First-principles data

Task: estimate the HSE06 hybrid DFT result for a N-on-O antisite defect in sinoite (Si₂N₂O) (charge 0, spin 1/2, about Cs symmetry, nucleus: O with 2 Si at 1.62 Å, 5.19 Å from the atom with the most spin, mean of 2 alike).
Answer: isotropic ¹⁷O hyperfine coupling a -2.44 MHz, axial ¹⁷O hyperfine coupling b (A∥ = a + 2b) -0.41 MHz, quadrupole coupling eQVzz/h of ¹⁷O -5.31 MHz, field-gradient asymmetry η 0.07, net spin on the atom (in its Voronoi cell) 0.002 electrons and net p spin on the atom (in its PAW sphere) 0.002 electrons

Q: What does PBEsol on HSE06 geometries give for interstitial O neighboring Zr replacing Si in α-quartz SiO₂ (charge +2, spin 1, about C1 symmetry, nucleus: O with 2 Si at 1.61 to 1.62 Å, 2.57 Å from the atom with the most spin)?
A: The isotropic ¹⁷O hyperfine coupling a is -1.41 MHz, the axial ¹⁷O hyperfine coupling b (A∥ = a + 2b) is -2.14 MHz, the quadrupole coupling eQVzz/h of ¹⁷O is -5.08 MHz and the net spin on the atom (in its Voronoi cell) is 0.022 electrons.

Task: estimate the PBEsol on HSE06 geometries result for interstitial O in ordered Hf₀.₅Zr₀.₅O₂ (Pc, #7) (polar orthorhombic phase, Hf and Zr in alternate (001) planes, charge +1, spin 1/2, about C1 symmetry, nucleus: O with 2 Hf at 2.06 to 2.10 Å and 1 Zr at 2.19 Å, 3.4 Å from the atom with the most spin) (remark: this charge is never the stable one).
Answer: isotropic ¹⁷O hyperfine coupling a -4.25 MHz, axial ¹⁷O hyperfine coupling b (A∥ = a + 2b) -5.63 MHz, quadrupole coupling eQVzz/h of ¹⁷O 1.62 MHz and net spin on the atom (in its Voronoi cell) 0.035 electrons

Task: estimate the r2SCAN on HSE06 geometries result for P replacing O in monoclinic Ga₂O₃ (charge +2, spin 1/2, on the O site with 3 Ga at a mean 1.91 Å, about C1 symmetry, nucleus: O with 3 Ga at 1.82 to 1.92 Å, 3.07 Å from the atom with the most spin) (remark: this charge is never the stable one; in a test radical the isotropic part was over 25% off the all-electron value).
Answer: isotropic ¹⁷O hyperfine coupling a -13.9 MHz and axial ¹⁷O hyperfine coupling b (A∥ = a + 2b) -5.74 MHz

Task: estimate the HSE06 hybrid DFT result for interstitial C in monoclinic ZrO2 (P21/c) (charge -1, spin 1/2, about C1 symmetry, nucleus: O with 3 Zr at 2.06 to 2.10 Å, 3.58 Å from the atom with the most spin) (remark: this charge is never the stable one).
Answer: isotropic ¹⁷O hyperfine coupling a -4.58 MHz, axial ¹⁷O hyperfine coupling b (A∥ = a + 2b) -2.90 MHz, quadrupole coupling eQVzz/h of ¹⁷O -1.06 MHz, field-gradient asymmetry η 0.51, net spin on the atom (in its Voronoi cell) 0.018 electrons and net s spin on the atom (in its PAW sphere) 0.001 electrons

Task: estimate the PBEsol on HSE06 geometries result for an In vacancy defect in InGaZnO₄ (P2/m, #10) (Ga and Zn ordered in rows, charge 0, spin 1/2, on the In site with 6 O at a mean 2.19 Å, about C1 symmetry, nucleus: O with 2 Ga at 1.87 to 1.91 Å and 1 Zn at 2.00 Å, 2.76 Å from the atom with the most spin) (remark: the state is in doubt).
Answer: isotropic ¹⁷O hyperfine coupling a -4.09 MHz, axial ¹⁷O hyperfine coupling b (A∥ = a + 2b) -4.73 MHz, quadrupole coupling eQVzz/h of ¹⁷O 4.85 MHz and net spin on the atom (in its Voronoi cell) 0.027 electrons

Q: What does PBEsol on HSE06 geometries give for a Fe interstitial in alpha-Al₂O₃ (R3̄c, #167) (charge 0, spin 1, about S6 symmetry, nucleus: O with 4 Al at 1.85 to 2.05 Å and 1 Fe at 2.13 Å, 2.13 Å from the atom with the most spin, mean of 6 alike)?
A: The isotropic ¹⁷O hyperfine coupling a is -20.9 MHz, the axial ¹⁷O hyperfine coupling b (A∥ = a + 2b) is -3.38 MHz and the net spin on the atom (in its Voronoi cell) is 0.027 electrons.

Task: estimate the r2SCAN on HSE06 geometries result for P replacing O in B4 ZnO (charge 0, spin 1/2, about C1 symmetry, nucleus: O with 4 Zn at 1.97 to 1.99 Å, 3.29 Å from the atom with the most spin) (remark: in a test radical the isotropic part was over 25% off the all-electron value).
Answer: isotropic ¹⁷O hyperfine coupling a -15.1 MHz and axial ¹⁷O hyperfine coupling b (A∥ = a + 2b) -6.85 MHz

Task: estimate the DD-PBE0 on HSE06 geometries result for an Au interstitial in baddeleyite-type HfO₂ (charge 0, spin 1/2, about C1 symmetry, nucleus: O with 4 Hf at 2.13 to 2.33 Å, 2.95 Å from the atom with the most spin) (remark: this charge is never the stable one).
Answer: isotropic ¹⁷O hyperfine coupling a -12.2 MHz, axial ¹⁷O hyperfine coupling b (A∥ = a + 2b) -5.06 MHz and net spin on the atom (in its Voronoi cell) 0.041 electrons

Task: estimate the HSE06 hybrid DFT result for an O vacancy defect in zircon (ZrSiO₄) (charge -1, spin 1/2, about Cs symmetry, nucleus: O with 1 Si at 1.61 Å and 2 Zr at 2.20 to 2.21 Å, 2.21 Å from the atom with the most spin, mean of 2 alike).
Answer: isotropic ¹⁷O hyperfine coupling a 4.91 MHz, axial ¹⁷O hyperfine coupling b (A∥ = a + 2b) -2.11 MHz, net spin on the atom (in its Voronoi cell) 0.043 electrons, net s spin on the atom (in its PAW sphere) -0.001 electrons and net p spin on the atom (in its PAW sphere) 0.004 electrons

Q: What does PBEsol on HSE06 geometries give for Ga replacing In in bixbyite In₂O₃ (charge +1, spin 1/2, on the In site with 6 O at a mean 2.18 Å, about C1 symmetry, nucleus: O with 1 Ga at 2.13 Å and 2 In at 2.23 to 2.34 Å, with the most spin)?
A: The isotropic ¹⁷O hyperfine coupling a is -19.8 MHz, the axial ¹⁷O hyperfine coupling b (A∥ = a + 2b) is -69.3 MHz, the quadrupole coupling eQVzz/h of ¹⁷O is -6.59 MHz and the net spin on the atom (in its Voronoi cell) is 0.469 electrons.